Sr2AgIn3 (space group Cm) by DFT-r2SCAN => real dielectric function ε_1(633 nm) -3.0, imaginary dielectric function ε_2(633 nm) 25
Fr2ZnFe(CN)6 (space group Fm-3m) by DFT-r2SCAN => mean atomic volume 17.4 A^3/atom